Calculated properties

When an Ag interstitial in 4H-silicon carbide in P63mc, hexagonal (overall spin moment 1 μB when the defect charge is 0, 0 μB when it is -1, metastable arrangement when it is 0) is calculated with HISS (remark: one charge is never the lowest (negative U); this method missed its lab check), the (−1/0) thermodynamic transition level above the valence band edge is 2.44 eV and the (−1/0) thermodynamic transition level below the conduction band edge is 1.24 eV. We ran HISS on a C interstitial in monoclinic hafnium oxide (overall spin moment 1 μB when the defect charge is -1, 0 μB when it is -2, metastable arrangement when it is -1) (remark: one charge is never the lowest (negative U); this method missed its lab check) and found that its (−2/−1) thermodynamic transition level above the valence band edge is 4.04 eV and its (−2/−1) thermodynamic transition level below the conduction band edge is 2.53 eV.